First-principles data

[ωB97M-V/SMD//B3LYP-D4] the first transition state in the aqueous cleavage of the Si-Cl bond of Si(SiH3)3-Cl (a cluster model of silicon after a halogen's etch) by NH3, 3 further explicit waters, etchant at 1 mol/L, associative path; at this point: Si-N forms: Si-Cl Wiberg bond order (bond to the leaving group) = 0.76, intrinsic atomic orbital partial charge on the central silicon atom = 0.21 e, IAO-derived partial atomic charge on the Cl being displaced = -0.40 e, Wiberg bond order (WBO) of the forming silicon–nitrogen bond = 0.06
[ωB97M-V/SMD//B3LYP-D4] first transition state in the aqueous cleavage of the Si-Cl bond of Si(OSiH3)3-Cl (a cluster model of SiO2 with leftover Cl) by water (helped by HF), 3 further explicit waters, etchant at 1 mol/L, associative path; at this point: Si-O forms: Si-Cl Wiberg bond order (bond to the leaving group) = 0.71, intrinsic atomic orbital partial charge on the central silicon atom = 1.76 e, IAO-derived partial atomic charge on the Cl being displaced = -0.44 e, Wiberg bond order (WBO) of the forming silicon–oxygen bond = 0.19
[ωB97M-V/SMD//B3LYP-D4] intermediate in the aqueous cleavage of the Si-Cl bond of SiH3-Cl by F⁻, 3 further explicit waters, etchant at 1 mol/L, associative path; at this point: adduct: Si-Cl Wiberg bond order (bond to the leaving group) = 0.32, intrinsic atomic orbital partial charge on the central silicon atom = 0.98 e, IAO-derived partial atomic charge on the Cl being displaced = -0.72 e, Wiberg bond order (WBO) of the new silicon–fluorine bond = 0.48
[ωB97M-V/SMD//B3LYP-D4] intermediate in the aqueous cleavage of the Si-Cl bond of Si(OSiH3)(OH)2-Cl (a cluster model of SiO2 with leftover Cl) by HF2⁻, 3 further explicit waters, etchant at 1 mol/L, associative path; at this point: adduct: Si-Cl Wiberg bond order (bond to the leaving group) = 0.49, intrinsic atomic orbital partial charge on the central silicon atom = 1.82 e, IAO-derived partial atomic charge on the Cl being displaced = -0.60 e, Wiberg bond order (WBO) of the new silicon–fluorine bond = 0.48
[ωB97M-V/SMD//B3LYP-D4] intermediate in the aqueous cleavage of the Si-Cl bond of Si(OH)3-Cl by water, 3 further explicit waters, in pure water, associative path; at this point: adduct: Si-Cl Wiberg bond order (bond to the leaving group) = 0.47, intrinsic atomic orbital partial charge on the central silicon atom = 1.81 e, IAO-derived partial atomic charge on the Cl being displaced = -0.62 e
[ωB97M-V/SMD//B3LYP-D4] intermediate in the aqueous cleavage of the Si-Cl bond of SiH3-Cl by water (helped by HF), 3 further explicit waters, etchant at 1 mol/L, associative path; at this point: adduct: Si-Cl Wiberg bond order (bond to the leaving group) = 0.58, intrinsic atomic orbital partial charge on the central silicon atom = 0.85 e, IAO-derived partial atomic charge on the Cl being displaced = -0.58 e, Wiberg bond order (WBO) of the new silicon–oxygen bond = 0.33
[ωB97M-V/SMD//B3LYP-D4] transition state in the aqueous cleavage of the Si-Cl bond of Si(OSiH3)(OH)2-Cl (a cluster model of SiO2 with leftover Cl) by water, 3 further explicit waters, in pure water, direct path with no adduct; at this point: Si-O forms, Si-Cl breaks and H transfer: Si-Cl Wiberg bond order (bond to the leaving group) = 0.71, intrinsic atomic orbital partial charge on the central silicon atom = 1.77 e, IAO-derived partial atomic charge on the Cl being displaced = -0.45 e, Wiberg bond order (WBO) of the forming silicon–oxygen bond = 0.17
[ωB97M-V/SMD//B3LYP-D4] the second transition state in the aqueous cleavage of the Si-Cl bond of Si(OSiH3)2(OH)-Cl (a cluster model of SiO2 with leftover Cl) by HF, 3 further explicit waters, etchant at 1 mol/L, associative path; at this point: Si-Cl breaks: Si-Cl Wiberg bond order (bond to the leaving group) = 0.33, intrinsic atomic orbital partial charge on the central silicon atom = 1.88 e, IAO-derived partial atomic charge on the Cl being displaced = -0.67 e
[ωB97M-V/SMD//B3LYP-D4] first transition state in the aqueous cleavage of the Si-Cl bond of Si(SiH3)3-Cl (a cluster model of silicon after a halogen's etch) by acid hydrolysis with H3O⁺, 3 further explicit waters, etchant at 1 mol/L, associative path; at this point: Si-O forms: Si-Cl Wiberg bond order (bond to the leaving group) = 0.65, intrinsic atomic orbital partial charge on the central silicon atom = 0.25 e, IAO-derived partial atomic charge on the Cl being displaced = -0.48 e, Wiberg bond order (WBO) of the forming silicon–oxygen bond = 0.15
[ωB97M-V/SMD//B3LYP-D4] the second transition state in the aqueous cleavage of the Si-Cl bond of SiCl2(OH)-Cl by F⁻, 3 further explicit waters, etchant at 1 mol/L, associative path; at this point: Si-Cl breaks: Si-Cl Wiberg bond order (bond to the leaving group) = 0.41, intrinsic atomic orbital partial charge on the central silicon atom = 1.56 e, IAO-derived partial atomic charge on the Cl being displaced = -0.61 e
[ωB97M-V/SMD//B3LYP-D4] the transition state in the aqueous cleavage of the Si-Cl bond of Si(OSiH3)3-Cl (a cluster model of SiO2 with leftover Cl) by HF, 3 further explicit waters, etchant at 1 mol/L, direct path with no adduct; at this point: Si-F forms, Si-Cl breaks and H transfer: Si-Cl Wiberg bond order (bond to the leaving group) = 0.72, intrinsic atomic orbital partial charge on the central silicon atom = 1.77 e, IAO-derived partial atomic charge on the Cl being displaced = -0.44 e, Wiberg bond order (WBO) of the forming silicon–fluorine bond = 0.18
[ωB97M-V/SMD//B3LYP-D4] intermediate in the aqueous cleavage of the Si-Cl bond of Si(OSiH3)(OH)2-Cl (a cluster model of SiO2 with leftover Cl) by water (helped by HF), 3 further explicit waters, etchant at 1 mol/L, associative path; at this point: adduct: Si-Cl Wiberg bond order (bond to the leaving group) = 0.44, intrinsic atomic orbital partial charge on the central silicon atom = 1.82 e, IAO-derived partial atomic charge on the Cl being displaced = -0.62 e
[ωB97M-V/SMD//B3LYP-D4] second intermediate in the aqueous cleavage of the Si-Cl bond of SiCl3-Cl by water (helped by HF), 3 further explicit waters, etchant at 1 mol/L, associative path; at this point: adduct: Si-Cl Wiberg bond order (bond to the leaving group) = 0.64, intrinsic atomic orbital partial charge on the central silicon atom = 1.35 e, IAO-derived partial atomic charge on the Cl being displaced = -0.51 e
[ωB97M-V/SMD//B3LYP-D4] second transition state in the aqueous cleavage of the Si-Cl bond of SiCl3-Cl by water, 3 further explicit waters, in pure water, associative path; at this point: H transfer: Si-Cl Wiberg bond order (bond to the leaving group) = 0.78, intrinsic atomic orbital partial charge on the central silicon atom = 1.26 e, IAO-derived partial atomic charge on the Cl being displaced = -0.39 e